Relaxed structures from a DFT study of interstitial F in InAl3As4 (P-43m)

They can include metastable forms and reference structures, such as a clean host or a free molecule. Learned potentials proposed many of the starting structures, and made any amorphous part.

A periodic cell (Al18As24FIn6, charge -1), relaxed in r2SCAN with forces of up to 0.13 eV/Å left:
49
Lattice="-5.7807 -5.7807 5.7807 -5.7807 5.7807 5.7807 -5.7807 0 -11.5614" pbc="T T T"
As -7.344 1.479 -7.295
As -9.971 -1.63 -7.217
In -5.744 -0.033 -5.885
Al -8.698 2.854 -5.784
Al -8.518 -3.148 -5.552
As -10.313 -4.283 -4.293
As -7.254 -1.433 -4.29
As -10.089 1.48 -4.297
Al -11.671 -2.875 -2.884
Al -5.819 -2.907 -2.919
Al -8.673 0.008 -2.917
Al -2.917 -0.012 -2.921
Al -11.539 2.912 -2.908
Al -5.803 2.85 -2.915
As -10.033 -1.554 -1.561
As -13.037 1.479 -1.58
As -9.959 4.343 -1.639
As -4.273 -1.535 -1.529
As -7.299 1.491 -1.503
As -7.277 -4.256 -1.444
In -11.55 -0.058 -0.065
Al -8.71 2.91 -0.051
Al -8.677 -2.894 0.018
In -5.789 -0.036 -0.025
F -13.313 1.406 1.417
As -10.081 -4.3 1.471
As -13.054 -1.575 1.456
As -7.291 -1.504 1.52
As -10.069 1.495 1.459
As -4.298 1.474 1.497
As -7.309 4.249 1.495
Al -14.309 0.233 2.63
Al -5.768 -2.879 2.917
Al -2.941 -0.058 2.905
Al -8.687 0.015 2.869
Al -5.803 2.865 2.88
As -7.327 -4.283 4.236
As -10.079 -1.52 4.246
As -7.285 1.472 4.285
As -4.287 4.26 4.254
In -5.749 -0.082 5.738
In -5.874 5.723 5.722
Al -8.703 -2.913 5.764
In -11.581 -0.034 5.778
Al -8.691 2.857 5.776
As -7.345 -1.495 7.254
As -10.098 1.492 7.274
As -7.327 4.242 7.274
Al -8.694 0.014 8.643

A periodic cell (Al18As24FIn6, charge +1), relaxed in r2SCAN with forces of up to 0.24 eV/Å left:
49
Lattice="-5.7807 -5.7807 5.7807 -5.7807 5.7807 5.7807 -5.7807 0 -11.5614" pbc="T T T"
As -7.258 -1.477 -10.038
As -7.282 1.517 -7.309
Al -8.543 -2.742 -5.892
In -5.744 0.007 -5.822
Al -8.665 2.896 -5.781
As -10.453 -3.79 -4.739
As -7.247 -1.473 -4.272
As -10.035 1.506 -4.29
F -9.778 -5.184 -3.447
Al -11.724 -2.71 -2.893
Al -8.66 0.013 -2.897
Al -2.92 -0.015 -2.934
Al -11.511 2.889 -2.898
Al -5.755 2.854 -2.9
As -7.263 -4.263 -1.493
As -15.821 -1.483 -1.504
As -10.065 -1.501 -1.545
As -4.265 -1.506 -1.512
As -13.045 1.52 -1.524
As -7.269 1.494 -1.507
As -10.019 4.152 -1.401
In -0.136 -0.018 -0.158
Al -8.689 -2.889 -0.017
In -11.538 0.016 -0.006
In -5.771 -0.011 -0.015
Al -8.631 2.813 0.073
As -10.05 -4.284 1.474
As -13.009 -1.543 1.48
As -7.311 -1.484 1.475
As -10.048 1.47 1.542
As -4.293 1.517 1.495
As -7.265 4.274 1.511
Al -5.827 -2.867 2.848
Al -8.672 -0.015 2.908
Al -2.892 0.041 2.856
Al -11.537 2.882 2.887
Al -5.778 2.898 2.898
Al -14.235 -0.258 3.125
As -7.376 -4.23 4.192
As -4.318 -1.472 4.247
As -10.079 -1.502 4.267
As -7.299 1.526 4.27
Al -8.72 -2.873 5.764
In -11.539 0.006 5.801
In -5.793 0.05 5.771
Al -8.659 2.914 5.784
As -7.389 -1.397 7.242
As -10.073 1.559 7.287
Al -8.723 0.073 8.672

A periodic cell (Al18As24FIn6, charge +1), relaxed in r2SCAN with forces of up to 0.23 eV/Å left:
49
Lattice="-5.7807 -5.7807 5.7807 -5.7807 5.7807 5.7807 -5.7807 0 -11.5614" pbc="T T T"
As -7.313 1.478 -7.304
In -5.775 0.024 -5.802
Al -8.693 2.863 -5.815
Al -8.773 -2.766 -5.676
As -10.081 -4.3 -4.29
As -10.063 1.483 -4.281
As -7.25 -1.474 -4.247
Al -11.433 3.029 -2.954
Al -11.61 -2.922 -2.913
Al -8.676 0.015 -2.87
Al -2.91 -0.038 -2.931
Al -5.806 2.878 -2.926
F -13.508 0.502 -2.133
As -7.28 -4.255 -1.525
As -10.089 -1.511 -1.546
As -4.26 -1.517 -1.499
As -7.286 1.499 -1.514
As -9.981 4.33 -1.491
As -12.657 1.967 -1.074
Al -8.69 -2.894 -0.024
In -5.793 -0.031 -0.018
Al -8.641 2.879 -0.002
In -11.418 -0.04 0.13
As -10.06 -4.275 1.488
As -13.098 -1.505 1.464
As -7.298 -1.53 1.485
As -4.3 1.468 1.486
As -7.283 4.26 1.487
As -9.966 1.519 1.577
Al -5.812 -2.927 2.871
Al -8.652 -0.056 2.917
Al -14.412 0.037 2.866
Al -2.91 -0.021 2.872
Al -5.844 2.81 2.863
Al -11.529 2.886 2.907
As -7.309 -4.331 4.217
As -10.089 -1.539 4.246
As -4.307 -1.518 4.248
As -7.31 1.456 4.285
As -4.378 4.171 4.265
Al -8.723 -2.988 5.693
In -11.586 -0.018 5.742
In -5.814 5.766 5.744
In -5.805 -0.018 5.779
Al -8.671 2.853 5.77
As -7.308 -1.642 7.155
As -10.083 1.484 7.259
As -7.299 4.255 7.276
Al -8.91 -0.321 8.413

A periodic cell (Al18As24FIn6, charge +1), relaxed in r2SCAN with forces of up to 0.22 eV/Å left:
49
Lattice="-5.7807 -5.7807 5.7807 -5.7807 5.7807 5.7807 -5.7807 0 -11.5614" pbc="T T T"
As -7.301 1.47 -7.353
As -10.031 -1.477 -7.29
Al -8.723 2.813 -5.887
Al -8.665 -2.892 -5.8
In -5.813 0.004 -5.813
As -10.091 -4.259 -4.324
As -7.292 -1.508 -4.275
As -10.072 1.494 -4.299
Al -11.597 -2.897 -2.918
Al -5.64 -2.719 -2.922
Al -14.426 -0.012 -2.868
Al -8.685 0.007 -2.911
Al -2.847 0.075 -2.92
Al -11.601 2.853 -2.918
Al -5.845 2.895 -2.913
As -10.089 -1.492 -1.542
As -4.178 -1.41 -1.489
As -13.074 1.496 -1.5
As -7.317 1.511 -1.518
As -10.129 4.229 -1.525
As -6.888 -3.804 -1.056
In -11.583 0.005 -0.002
In -5.772 0.049 -0.027
Al -8.691 2.901 -0.031
Al -8.793 -2.752 0.096
As -13.1 -1.619 1.355
As -10.095 -4.268 1.499
As -7.245 -1.461 1.516
As -10.067 1.516 1.501
As -4.282 1.535 1.482
As -7.309 4.301 1.476
Al -14.677 -0.253 2.603
Al -2.903 -0.005 2.834
Al -5.742 -2.862 2.905
Al -8.671 0.038 2.894
Al -5.804 2.899 2.86
F -13.409 0.563 3.509
As -7.278 -4.22 4.247
As -10.085 -1.485 4.226
As -4.304 4.276 4.236
As -7.277 1.509 4.264
In -5.809 -5.773 5.727
Al -8.691 -2.868 5.751
In -5.787 -0.01 5.769
Al -8.627 2.903 5.768
In -11.412 -0.029 5.92
As -7.305 -1.499 7.263
As -9.964 1.556 7.349
As -7.274 4.285 7.262

A periodic cell (Al18As24FIn6, atomic moments summing to 0.5 μB), relaxed in r2SCAN with forces of up to 0.34 eV/Å left:
49
Lattice="-5.7807 -5.7807 5.7807 -5.7807 5.7807 5.7807 -5.7807 0 -11.5614" pbc="T T T"
As -10.017 -1.522 -7.309
As -7.319 1.511 -7.268
Al -8.564 3.22 -6.019
In -5.775 -0.01 -5.798
Al -8.718 -2.899 -5.723
F -9.912 2.805 -5.053
As -10.083 -4.293 -4.253
As -7.256 -1.536 -4.28
As -13.023 4.264 -4.291
As -10.519 0.9 -3.706
Al -11.579 -2.908 -2.882
Al -2.853 -0.019 -2.903
Al -8.589 -0.151 -2.763
Al -11.63 2.859 -2.803
As -7.266 -4.293 -1.516
As -4.249 -1.507 -1.541
As -7.267 1.503 -1.516
As -10.044 4.26 -1.535
As -10.038 -1.622 -1.423
As -13.139 1.512 -1.426
In -17.297 -0.027 -0.038
In -11.5 0.027 -0.027
In -5.771 -0.03 -0.025
Al -8.651 2.898 -0.021
Al -8.642 -2.972 0.054
As -10.048 -4.328 1.521
As -12.996 -1.462 1.489
As -7.268 -1.52 1.502
As -10.005 1.512 1.491
As -4.267 1.468 1.475
As -7.256 4.28 1.464
Al -5.739 2.901 2.831
Al -11.539 -2.903 2.862
Al -5.755 -2.9 2.874
Al -14.435 -0.005 2.871
Al -8.628 0.006 2.88
Al -2.864 -0.006 2.861
Al -11.532 2.864 2.88
As -10.023 -1.52 4.242
As -7.259 -4.291 4.258
As -7.226 1.527 4.26
In -5.801 -0.079 5.725
In -11.516 -0.011 5.747
Al -8.633 2.925 5.737
Al -8.68 -2.936 5.751
As -10.034 1.568 7.199
As -7.317 -1.563 7.251
Al -8.614 0.106 8.537
As -10.039 -1.34 9.826

A periodic cell (Al18As24FIn6, atomic moments summing to 0.5 μB), relaxed in r2SCAN with forces of up to 0.65 eV/Å left:
49
Lattice="-5.7807 -5.7807 5.7807 -5.7807 5.7807 5.7807 -5.7807 0 -11.5614" pbc="T T T"
As -7.296 1.524 -7.292
As -10.072 4.199 -7.204
Al -8.721 -2.897 -5.82
In -11.552 -0.004 -5.763
In -5.79 0.031 -5.785
Al -8.663 2.864 -5.733
As -7.366 -1.483 -4.36
As -10.068 -4.292 -4.287
As -13.056 -1.522 -4.262
As -10.075 1.516 -4.256
Al -2.786 0.177 -3.056
Al -5.837 -2.839 -2.989
Al -11.55 -2.898 -2.898
Al -8.672 0.033 -2.906
Al -11.589 2.907 -2.889
Al -14.393 -0.136 -2.727
As -4.628 -0.955 -2.055
As -7.245 -4.246 -1.522
As -10.059 -1.462 -1.547
As -13.047 1.501 -1.472
As -7.335 1.587 -1.518
As -10.084 4.316 -1.522
Al -8.642 -2.812 -0.086
In -11.523 0.016 0.027
In -5.818 0.089 -0.016
Al -8.703 2.952 -0.011
As -10.047 -4.151 1.4
As -13.058 -1.485 1.508
As -7.238 -1.505 1.474
As -1.567 -1.517 1.492
As -10.027 1.542 1.517
As -4.286 1.532 1.508
As -7.261 4.305 1.472
Al -11.551 -2.859 2.887
Al -5.754 -2.898 2.898
Al -14.437 0.023 2.893
Al -8.638 -0.003 2.873
Al -2.906 0.02 2.891
Al -5.795 2.909 2.9
As -7.275 -4.236 4.289
As -10.031 -1.485 4.263
As -4.286 -1.484 4.26
As -7.278 1.495 4.285
F -10.156 2.945 5.265
Al -8.68 -2.871 5.786
In -11.497 0.043 5.785
In -5.807 5.758 5.777
Al -8.637 2.576 6.023
As -10.037 1.292 7.548

A periodic cell (Al18As24FIn6, charge -1), relaxed in r2SCAN with forces of up to 0.18 eV/Å left:
49
Lattice="-5.7807 -5.7807 5.7807 -5.7807 5.7807 5.7807 -5.7807 0 -11.5614" pbc="T T T"
As -7.31 1.514 -7.294
As -9.966 -1.605 -7.211
In -5.715 0.034 -5.858
In -11.507 -0.051 -5.803
Al -8.673 2.887 -5.772
Al -8.493 -3.044 -5.566
As -10.192 -4.284 -4.279
As -7.268 -1.326 -4.295
As -10.077 1.522 -4.278
Al -11.609 -2.875 -2.892
Al -2.94 -0.036 -2.872
Al -8.675 0.06 -2.88
Al -11.56 2.92 -2.897
Al -5.795 2.888 -2.889
As -4.351 -1.615 -1.596
As -9.989 4.32 -1.583
As -10.011 -1.543 -1.543
As -13.027 1.488 -1.535
As -7.281 1.522 -1.475
As -7.297 -4.285 -1.364
In -5.751 -0.055 -0.048
In -11.512 -0.038 -0.042
Al -8.679 2.921 -0.009
Al -8.665 -2.867 0.062
As -10.061 -4.265 1.519
As -13.046 -1.52 1.481
As -7.258 -1.487 1.542
As -1.54 -1.514 1.491
As -10.014 1.484 1.472
As -4.285 1.474 1.498
F -13.088 1.602 1.543
As -7.292 4.268 1.53
Al -11.794 2.716 2.699
Al -14.345 0.158 2.779
Al -5.759 -2.882 2.933
Al -8.653 0.02 2.898
Al -2.918 -0.034 2.916
Al -5.785 2.867 2.889
As -7.318 -4.289 4.26
As -10.055 -1.504 4.275
As -7.265 1.49 4.305
Al -8.678 -2.903 5.787
In -11.542 -0.028 5.828
Al -8.706 2.893 5.753
In -5.826 5.751 5.751
As -7.304 -1.486 7.271
As -10.059 1.513 7.299
Al -8.666 0.021 8.665
As -10.051 -1.509 10.043

A periodic cell (Al18As24FIn6, charge -1), relaxed in r2SCAN with forces of up to 0.27 eV/Å left:
49
Lattice="-5.7807 -5.7807 5.7807 -5.7807 5.7807 5.7807 -5.7807 0 -11.5614" pbc="T T T"
As -10.014 -1.533 -7.304
As -7.278 1.48 -7.325
As -10.007 4.234 -7.296
In -5.789 -0.068 -5.871
Al -8.643 -2.932 -5.797
Al -8.611 2.874 -5.767
In -11.519 5.724 -5.795
As -10.014 -4.332 -4.291
As -7.266 -1.53 -4.291
As -10.055 1.466 -4.33
Al -11.539 -2.932 -2.93
Al -14.416 -0.047 -2.914
Al -8.679 -0.011 -2.922
Al -11.544 2.834 -2.915
Al -3.017 0.131 -2.808
Al -5.491 2.604 -2.694
F -4.328 1.468 -1.651
As -10.05 -1.524 -1.559
As -10.033 4.223 -1.552
As -7.258 -4.315 -1.548
As -4.283 -1.578 -1.507
As -13.036 1.448 -1.508
As -7.336 1.452 -1.489
Al -8.634 -2.899 -0.091
In -11.572 -0.101 0.026
In -5.797 -0.057 -0.011
Al -8.654 2.886 0.004
As -10.021 -4.323 1.295
As -7.293 -1.567 1.51
As -10.048 1.474 1.458
As -4.289 1.476 1.491
As -12.957 -1.655 1.589
As -7.341 4.303 1.562
Al -14.387 -0.08 2.843
Al -5.727 -2.917 2.87
Al -8.648 0.009 2.859
Al -2.889 -0.007 2.861
Al -11.534 2.841 2.864
Al -5.769 2.89 2.866
As -7.248 1.483 4.249
As -7.177 -4.293 4.266
As -10.024 -1.412 4.281
Al -8.711 -2.964 5.677
In -5.785 -0.065 5.755
In -11.593 -0.026 5.812
Al -8.651 2.845 5.751
As -7.292 -1.58 7.244
As -10.019 1.471 7.271
As -7.278 4.241 7.273

A periodic cell (Al18As24FIn6, charge +1), relaxed in r2SCAN with forces of up to 0.26 eV/Å left:
49
Lattice="-5.7807 -5.7807 5.7807 -5.7807 5.7807 5.7807 -5.7807 0 -11.5614" pbc="T T T"
As -7.262 -1.481 -10.035
As -7.287 1.507 -7.304
Al -8.551 -2.75 -5.903
In -5.759 0.008 -5.811
Al -8.66 2.893 -5.777
As -10.477 -3.786 -4.751
As -7.251 -1.479 -4.272
As -10.038 1.507 -4.288
F -9.705 -5.181 -3.55
Al -11.718 -2.713 -2.873
Al -8.662 0.01 -2.899
Al -2.923 -0.023 -2.933
Al -11.518 2.888 -2.896
Al -5.747 2.853 -2.893
As -7.265 -4.259 -1.493
As -15.819 -1.48 -1.497
As -10.047 -1.508 -1.534
As -4.276 -1.502 -1.505
As -13.035 1.5 -1.521
As -7.274 1.498 -1.51
As -10.038 4.156 -1.391
In -0.151 -0.017 -0.16
Al -8.684 -2.896 -0.005
In -11.52 0.007 -0.002
In -5.781 -0.003 -0.011
Al -8.627 2.812 0.077
As -10.052 -4.291 1.478
As -12.987 -1.554 1.478
As -7.318 -1.476 1.478
As -10.049 1.471 1.548
As -4.294 1.517 1.495
As -7.265 4.282 1.508
Al -5.829 -2.862 2.85
Al -8.669 -0.012 2.922
Al -2.901 0.036 2.857
Al -11.54 2.886 2.886
Al -5.771 2.91 2.897
Al -14.234 -0.271 3.133
As -7.388 -4.224 4.186
As -4.324 -1.465 4.24
As -10.079 -1.501 4.277
As -7.292 1.535 4.267
Al -8.718 -2.876 5.77
In -11.544 0.014 5.794
In -5.795 0.053 5.772
Al -8.657 2.918 5.781
As -7.387 -1.398 7.24
As -10.079 1.565 7.278
Al -8.733 0.077 8.672

A periodic cell (Al18As24FIn6, charge +1), relaxed in r2SCAN with forces of up to 0.28 eV/Å left:
49
Lattice="-5.7807 -5.7807 5.7807 -5.7807 5.7807 5.7807 -5.7807 0 -11.5614" pbc="T T T"
As -10.046 -1.498 -7.29
As -7.31 1.448 -7.348
Al -8.732 2.798 -5.881
Al -8.682 -2.92 -5.806
In -5.82 -0.02 -5.815
As -10.14 -4.284 -4.363
As -7.298 -1.534 -4.284
As -10.089 1.477 -4.303
Al -11.607 -2.921 -2.921
Al -5.637 -2.736 -2.931
Al -14.454 -0.036 -2.885
Al -8.692 -0.015 -2.927
Al -2.859 0.064 -2.93
Al -11.612 2.835 -2.916
Al -5.845 2.871 -2.919
As -10.089 -1.515 -1.553
As -4.189 -1.417 -1.49
As -13.095 1.469 -1.512
As -7.318 1.48 -1.531
As -10.128 4.207 -1.521
As -6.869 -3.824 -1.066
In -0.068 -0.015 -0.084
In -11.588 -0.016 -0.021
In -5.787 0.028 -0.026
Al -8.696 2.861 -0.038
Al -8.783 -2.762 0.095
As -13.097 -1.626 1.359
As -10.105 -4.29 1.48
As -7.263 -1.462 1.524
As -10.08 1.488 1.489
As -4.293 1.509 1.483
As -7.336 4.268 1.476
Al -14.711 -0.271 2.583
Al -2.912 -0.03 2.834
Al -5.759 -2.871 2.897
Al -8.685 0.026 2.9
Al -5.814 2.879 2.855
F -13.535 0.769 3.41
As -7.3 -4.225 4.235
As -10.095 -1.511 4.22
As -4.319 4.256 4.237
As -7.294 1.501 4.267
Al -8.709 -2.887 5.754
In -5.804 -0.025 5.762
Al -8.654 2.887 5.769
In -11.447 -0.074 5.9
As -7.314 -1.519 7.258
As -10.006 1.531 7.329
As -7.285 4.263 7.257

A periodic cell (Al18As24FIn6, atomic moments summing to 0.5 μB), relaxed in r2SCAN with forces of up to 0.15 eV/Å left:
49
Lattice="-5.7807 -5.7807 5.7807 -5.7807 5.7807 5.7807 -5.7807 0 -11.5614" pbc="T T T"
As -7.294 -1.487 -10.004
Al -8.632 0.033 -8.598
As -10.031 -1.5 -7.246
As -7.236 1.538 -7.229
In -5.734 -0.026 -5.753
Al -8.657 -2.899 -5.733
In -11.561 -0.005 -5.746
Al -8.657 2.911 -5.715
In -11.534 5.762 -5.723
As -7.249 -1.54 -4.251
As -10.119 1.547 -4.258
As -10.061 -4.252 -4.224
As -13.071 -1.495 -4.242
F -7.196 1.444 -4.006
Al -6.086 2.614 -3.061
Al -8.451 0.23 -2.979
Al -14.447 0.007 -2.858
Al -5.78 -2.894 -2.838
Al -11.524 -2.842 -2.832
Al -2.847 0.034 -2.818
Al -11.576 2.906 -2.844
As -9.945 -1.411 -1.561
As -15.82 -1.497 -1.469
As -4.261 -1.484 -1.468
As -13.067 1.513 -1.47
As -9.997 4.258 -1.489
As -7.269 -4.262 -1.442
As -7.284 1.524 -1.206
Al -8.643 -2.826 0.007
In -11.488 0.009 -0.025
In -5.709 -0.023 0.128
Al -8.683 2.944 0.153
As -9.957 -4.246 1.532
As -13.066 -1.386 1.505
As -7.266 -1.51 1.568
As -10.069 1.51 1.572
As -4.241 1.527 1.593
As -7.259 4.32 1.596
Al -5.761 -2.897 2.938
Al -14.434 0.045 2.931
Al -8.683 -0.022 2.926
Al -5.777 2.893 2.954
As -10.085 -1.587 4.247
As -7.297 1.493 4.315
As -7.246 -4.262 4.354
Al -8.677 -2.895 5.814
In -11.544 -0.051 5.776
Al -8.663 2.898 5.815
As -10.05 1.498 7.303

A periodic cell (Al18As24FIn6, atomic moments summing to 0.5 μB), relaxed in r2SCAN with forces of up to 0.32 eV/Å left:
49
Lattice="-5.7807 -5.7807 5.7807 -5.7807 5.7807 5.7807 -5.7807 0 -11.5614" pbc="T T T"
As -7.265 -1.466 -10.055
As -7.278 1.548 -7.308
Al -8.622 -2.695 -5.877
In -11.552 0.057 -5.78
In -5.759 0.062 -5.791
Al -8.637 2.927 -5.761
As -10.402 -3.708 -4.618
As -7.266 -1.424 -4.279
As -10.041 1.552 -4.269
Al -5.817 -2.881 -2.901
Al -2.883 -0.013 -2.898
Al -8.663 0.052 -2.883
Al -11.544 2.919 -2.865
Al -11.662 -2.689 -2.837
As -7.424 -4.299 -1.629
As -15.822 -1.453 -1.475
As -4.291 -1.503 -1.514
As -10.06 -1.422 -1.484
As -7.263 1.525 -1.482
As -13.1 1.551 -1.504
As -10.065 4.148 -1.317
Al -8.691 -2.871 -0.03
In -5.761 0.016 0.007
In -11.57 0.069 0.019
Al -8.626 2.833 0.117
As -9.993 -4.291 1.495
As -12.878 -1.625 1.496
As -7.307 -1.475 1.477
As -4.269 1.558 1.488
As -7.243 4.292 1.526
As -10.062 1.497 1.573
F -15.602 -0.411 1.741
Al -2.873 0.071 2.832
Al -11.451 -2.949 2.926
Al -5.819 -2.843 2.875
Al -8.665 0.004 2.916
Al -5.742 2.928 2.917
Al -14.379 -0.408 2.966
As -7.335 -4.235 4.239
As -4.294 -1.393 4.19
As -10.051 -1.474 4.3
As -7.284 1.547 4.274
In -11.628 0.051 5.722
In -5.798 -5.714 5.765
Al -8.669 -2.84 5.785
Al -8.669 2.928 5.786
As -7.362 -1.371 7.283
As -10.122 1.565 7.25
Al -8.756 0.089 8.668

A periodic cell (Al18As24FIn6, charge -1), relaxed in r2SCAN with forces of up to 0.15 eV/Å left:
49
Lattice="-5.7807 -5.7807 5.7807 -5.7807 5.7807 5.7807 -5.7807 0 -11.5614" pbc="T T T"
Al -8.669 -0.016 -8.63
As -7.256 1.475 -7.265
As -10.031 -1.466 -7.206
As -10.056 4.174 -7.219
In -5.769 -0.043 -5.765
Al -8.646 -2.89 -5.739
In -11.611 -0.056 -5.689
Al -8.653 2.822 -5.744
In -11.587 5.719 -5.749
As -10.074 -4.296 -4.255
As -7.254 -1.526 -4.218
As -10.037 1.456 -4.231
As -13.079 4.218 -4.213
As -13.163 -1.449 -4.126
Al -11.571 -2.882 -2.878
Al -2.891 0.005 -2.868
Al -5.766 2.839 -2.863
Al -11.528 2.856 -2.855
Al -8.65 -0.028 -2.834
As -7.287 -4.293 -1.503
As -10.024 -1.545 -1.461
As -4.26 -1.507 -1.512
As -10.022 4.247 -1.479
As -12.993 1.513 -1.431
As -7.254 1.458 -1.442
In -11.533 -0.044 0.037
Al -8.641 2.865 0.043
Al -8.614 -2.898 0.061
In -5.783 -0.094 0.079
As -10.05 -4.301 1.504
As -13.063 -1.541 1.54
As -10.011 1.453 1.541
As -4.263 1.468 1.521
As -7.257 4.261 1.548
As -7.175 -1.647 1.63
Al -8.611 -0.084 2.896
Al -14.459 -0.003 2.904
Al -11.522 2.849 2.916
Al -5.747 2.834 2.92
Al -5.518 -3.177 3.081
As -7.341 -4.31 4.349
As -10.035 -1.563 4.279
As -7.249 1.452 4.274
In -11.576 -0.063 5.726
Al -8.612 2.897 5.713
Al -8.655 -2.882 5.857
As -10.026 1.494 7.061
Al -8.908 0.217 8.863
F -10.176 1.331 9.81

A periodic cell (Al18As24FIn6, charge -1), relaxed in r2SCAN with forces of up to 0.20 eV/Å left:
49
Lattice="-5.7807 -5.7807 5.7807 -5.7807 5.7807 5.7807 -5.7807 0 -11.5614" pbc="T T T"
F -7.137 1.448 -9.898
Al -8.535 0.106 -8.737
As -9.992 -1.491 -7.348
As -10.035 4.218 -7.294
As -7.309 1.468 -7.08
Al -8.658 -2.892 -5.789
In -11.513 -0.03 -5.818
In -11.528 5.738 -5.77
In -5.754 -0.058 -5.71
Al -8.693 2.884 -5.692
As -9.966 -4.325 -4.299
As -13.048 4.204 -4.285
As -7.283 -1.549 -4.236
As -10.07 1.466 -4.238
Al -11.829 -3.184 -3.097
Al -8.723 -0.084 -2.852
Al -14.456 0 -2.869
Al -2.876 -0.01 -2.871
Al -11.578 2.842 -2.874
Al -5.791 2.846 -2.864
As -10.151 -1.664 -1.597
As -7.268 -4.311 -1.458
As -4.265 -1.542 -1.5
As -7.315 1.45 -1.498
As -13.06 1.474 -1.471
As -10.058 4.254 -1.504
Al -8.711 -2.903 -0.02
In -11.53 -0.098 -0.043
In -5.795 -0.046 0.002
Al -8.682 2.858 0.005
As -10.046 -4.299 1.536
As -13.048 -1.52 1.547
As -7.309 -1.538 1.503
As -10.069 1.453 1.493
As -4.338 1.483 1.508
As -7.303 4.25 1.514
Al -5.778 -2.896 2.903
Al -14.418 -0.011 2.913
Al -8.684 -0.035 2.896
Al -11.561 2.836 2.906
Al -5.805 2.863 2.9
As -7.262 -4.301 4.279
As -10.042 -1.563 4.289
As -7.295 1.47 4.28
Al -8.638 -2.937 5.841
In -11.538 -0.058 5.797
Al -8.668 2.842 5.8
As -7.307 -1.422 7.262
As -10.072 1.48 7.303

A periodic cell (Al18As24FIn6, charge -1), relaxed in r2SCAN with forces of up to 0.19 eV/Å left:
49
Lattice="-5.7807 -5.7807 5.7807 -5.7807 5.7807 5.7807 -5.7807 0 -11.5614" pbc="T T T"
Al -8.664 0.085 -8.65
As -7.357 1.639 -7.238
Al -8.653 -2.833 -5.802
In -5.838 0.116 -5.767
Al -8.771 3.088 -5.613
As -10.082 -4.159 -4.303
As -7.272 -1.462 -4.273
As -13.074 -1.445 -4.258
As -10.041 1.455 -4.268
F -9.993 4.36 -4.211
Al -11.397 3.083 -2.999
Al -5.817 -2.884 -2.872
Al -11.575 -2.832 -2.865
Al -8.651 0.011 -2.875
Al -2.896 0.04 -2.889
Al -14.438 0.094 -2.889
As -7.392 -4.306 -1.603
As -13.018 1.641 -1.577
As -10.045 -1.458 -1.489
As -4.291 -1.471 -1.516
As -7.288 1.573 -1.502
As -10.063 4.328 -1.341
In -11.538 0.12 -0.059
Al -8.653 -2.879 -0.028
In -5.779 0.055 -0.008
Al -8.649 2.939 0.069
As -10.039 -4.233 1.514
As -7.291 -1.457 1.486
As -12.9 -1.443 1.499
As -1.535 -1.41 1.492
As -10.042 1.546 1.534
As -4.281 1.56 1.508
As -7.255 4.338 1.529
Al -14.652 -0.188 2.692
Al -11.502 -2.843 2.913
Al -5.785 -2.832 2.874
Al -8.662 0.04 2.903
Al -5.757 2.959 2.904
As -7.32 -4.192 4.255
As -4.274 -1.455 4.256
As -10.045 -1.44 4.313
As -7.277 1.565 4.287
In -11.616 0.092 5.734
In -5.799 -5.687 5.759
Al -8.673 -2.827 5.804
In -5.785 0.018 5.773
Al -8.681 2.959 5.792
As -10.075 1.557 7.264
As -10.055 -1.408 10.034

A periodic cell (Al18As24FIn6, charge +1), relaxed in r2SCAN with forces of up to 0.30 eV/Å left:
49
Lattice="-5.7807 -5.7807 5.7807 -5.7807 5.7807 5.7807 -5.7807 0 -11.5614" pbc="T T T"
As -7.262 -1.479 -10.036
As -7.301 1.513 -7.297
Al -8.57 -2.745 -5.902
In -5.776 0.018 -5.804
Al -8.665 2.9 -5.762
As -10.486 -3.789 -4.747
As -7.259 -1.481 -4.27
As -10.042 1.506 -4.28
Al -11.705 -2.723 -2.853
Al -8.664 0.007 -2.893
Al -2.924 -0.035 -2.936
Al -5.732 2.842 -2.885
Al -11.521 2.89 -2.889
As -7.275 -4.257 -1.493
As -15.822 -1.474 -1.486
As -10.052 -1.498 -1.517
As -4.279 -1.504 -1.501
As -13.044 1.505 -1.516
As -7.276 1.5 -1.508
As -10.048 4.171 -1.388
In -0.175 -0.007 -0.174
Al -8.686 -2.892 0.002
In -11.534 0.015 0.011
In -5.779 0.004 -0.01
Al -8.632 2.818 0.072
As -10.047 -4.299 1.478
As -12.971 -1.571 1.49
As -7.312 -1.475 1.478
As -10.049 1.476 1.549
As -4.292 1.525 1.494
As -7.261 4.278 1.507
F -15.412 0.546 2.107
Al -5.822 -2.861 2.849
Al -8.667 -0.011 2.918
Al -2.902 0.04 2.851
Al -11.544 2.884 2.888
Al -5.766 2.911 2.903
Al -14.227 -0.281 3.134
As -7.4 -4.214 4.171
As -4.324 -1.455 4.233
As -10.077 -1.494 4.279
As -7.293 1.538 4.268
Al -8.716 -2.869 5.77
In -11.549 0.018 5.793
In -5.793 0.057 5.771
Al -8.658 2.917 5.785
As -7.369 -1.408 7.245
As -10.074 1.557 7.28
Al -8.725 0.066 8.674
